Calculated properties

cupric chloride [Fm3̄m]
functional: r2SCAN+D3(BJ)
remark: doubtful: it includes the strain energy of another functional's geometry
energy per atom referenced to the P4/mmm structure: 224.7 meV/atom

AgIn [R3̄m]
functional: PBEsol+SOC
remark: doubtful: it includes the strain energy of another functional's geometry
energy per atom referenced to the P4/mmm structure: 4.94 meV/atom

NiPt [R-3m]
functional: DFT (LDA)
remark: doubtful: it includes the strain energy of another functional's geometry
energy per atom referenced to the P4/mmm structure: 47.46 meV/atom

PZT 50/50 [P4/mmm], relaxed from Pmmm
functional: DFT-PBE
energy per atom referenced to the P4/mmm structure: 0.00 meV/atom

AgZn [R3̄m]
functional: DFT-PBE
remark: doubtful: it includes the strain energy of another functional's geometry
energy per atom referenced to the P4/mmm structure: 13.36 meV/atom

Ba₂SnTiO₆ [Fm3̄m]
functional: rSCAN
remark: doubtful: it includes the strain energy of another functional's geometry
energy per atom referenced to the P4/mmm structure: -10.91 meV/atom

Ba₂ZrHfO₆ [P4/mmm], initialized in the P4mm phase
functional: SCAN
remark: doubtful: it includes the strain energy of another functional's geometry
energy per atom referenced to the P4/mmm structure: -0.48 meV/atom

Pb₂SnTiO₆ [P4mm]
functional: PBEsol+U
remark: doubtful: it includes the strain energy of another functional's geometry
energy per atom referenced to the P4/mmm structure: -13.41 meV/atom

Sr₂ZrTiO₆ [I4/m]
functional: optB86b-vdW
remark: doubtful: it includes the strain energy of another functional's geometry
energy per atom referenced to the P4/mmm structure: -35.92 meV/atom

Pb₂ZrHfO₆ [R3m]
functional: RPBE
energy per atom referenced to the P4/mmm structure: -41.18 meV/atom

MgZnO₂ [P3m1]
functional: MACE-MPA-0 (machine-learned potential)
energy per atom referenced to the P4/mmm structure: -29.46 meV/atom

Sr₂ZrRuO₆ [I4/m]
functional: MACE-MPA-0 (machine-learned potential)
energy per atom referenced to the P4/mmm structure: -49.47 meV/atom